Calculated properties

α-cristobalite SiO₂ (101) with silanol number αOH = 4.9 nm⁻² (single silanols), surface O atom (bonded to Si, and to Si of the adsorbate; 0.1 Å above the adsorbate-free surface's top heavy atom) beside the adsorbed product of the step O-Si(SiCl3)Cl2* + H2O → O-Si(SiCl3)Cl(OH)* + HCl (earlier: Si2Cl6 binds at O-H and loses Cl as HCl; SiCl3 = trichlorosilyl), coverage 0.61 per nm² | r2SCAN+rVV10 (remark: the product may have lower forms) | d_O-Si 1.62 Å | surface–adsorbate O–Si bond length 1.61 Å